First-principles data

bare (100) face of TiN, MoO2Cl2 adsorbed on a full inhibitor layer of 2,2,6,6-tetramethyl-3,5-heptanedione (enol) (bound by Hthd → C11H19O2* + ½ H2; 1.7 per nm²), supercell area of 1.78 nm² by r2SCAN+rVV10 (remark: it binds more strongly between the inhibitors; its electronic state is in doubt; the adsorbed precursor is ionized, so this holds only at about one per cell) → shortest Cl–Ti distance between the molecule and the surface (Cl in the molecule, Ti in the surface) 3.11 Å, h(Mo) of the precursor above the uppermost heavy atom of the unperturbed layer -0.2 Å, net molecular charge in the adsorbed state (Bader partitioning) -0.89 e